DFT results

Within PET-MAD-S 1.6 (machine-learned potential), rhombohedral ordered Ga$_{0.5}$In$_{0.5}$As (space group R-3m) (remark: without LO-TO splitting) is found to have a highest zone-center phonon frequency of 162 cm-1.

tetragonal InIrCa$_{2}$N (space group P4/mmm) was studied in DFT (PBEsol) (remark: without LO-TO splitting), where its highest zone-center phonon frequency equals 798 cm-1.

Within DFT (PBEsol), rhombohedral CdBaS$_{2}$O$_{8}$ (space group R-3) (remark: without LO-TO splitting) is found to have a highest zone-center phonon frequency of 1136 cm-1.

Within AM05, Rh2ZnAl (space group P4/mmm) (remark: without LO-TO splitting) is found to have a highest zone-center phonon frequency of 352 cm-1.

cubic TiScBa$_{2}$O$_{6}$ (space group Fm-3m) was studied in DFT-LDA (remark: without LO-TO splitting), where its highest zone-center phonon frequency equals 749 cm-1.

Within PET-OMAD-S (machine-learned potential), orthorhombic SnHfGe$_{2}$O$_{8}$ (space group Cmmm) (remark: without LO-TO splitting) is found to have a highest zone-center phonon frequency of 788 cm-1.

orthorhombic SiH$_{3}$Cl (space group Cmc2$_{1}$) (P = 4 GPa) was studied in HSE06+D3 (remark: without LO-TO splitting), where its highest zone-center phonon frequency equals 2370 cm-1.

Within DFT (PBEsol), tetragonal ordered InP$_{0.8}$As$_{0.2}$ (space group I-4) (remark: without LO-TO splitting) is found to have a highest zone-center phonon frequency of 333 cm-1.

SrCoF6 (space group R-3m) (+2.25% uniaxial strain along [1-100]) was studied in PET-OMat-S (machine-learned potential) (remark: without LO-TO splitting), where its highest zone-center phonon frequency equals 581 cm-1.

rhombohedral ordered In$_{0.5}$Al$_{0.5}$P$_{0.5}$Sb$_{0.5}$ (space group R3m) (same cell size and shape as InAlAsSb) was studied in DFT (PBEsol) (remark: without LO-TO splitting), where its highest zone-center phonon frequency equals 323 cm-1.

cubic ZnCo$_{4}$Sc (space group F-43m) (uniaxial ε_[111] = +4.5%, ε$_{⊥}$ = 0) was studied in DFT (r2SCAN) (remark: without LO-TO splitting), where its highest zone-center phonon frequency equals 330 cm-1.

SrGaB2O6 (space group R-3) (-0.5% biaxial strain in the (0001) plane) was studied in DFT (r2SCAN) (remark: without LO-TO splitting), where its highest zone-center phonon frequency equals 1244 cm-1.

PdIn2 (space group I4/mcm) (+1.6% biaxial strain in the (100) plane) was studied in DFT (r2SCAN) (remark: without LO-TO splitting), where its highest zone-center phonon frequency equals 187 cm-1.

Within PET-OMat-S (machine-learned potential), tetragonal ordered Hf$_{0.5}$Zr$_{0.5}$TaV$_{2}$Ge$_{2}$ (space group I4mm) (remark: without LO-TO splitting) is found to have a highest zone-center phonon frequency of 308 cm-1.

Within DFT (PBEsol), Mg4TeSe3 (space group Pm-3m) (remark: without LO-TO splitting) is found to have a highest zone-center phonon frequency of 277 cm-1.

Within DFT (PBEsol), cubic IrRbCs$_{2}$Cl$_{6}$ (space group Fm-3m) (remark: without LO-TO splitting) is found to have a highest zone-center phonon frequency of 349 cm-1.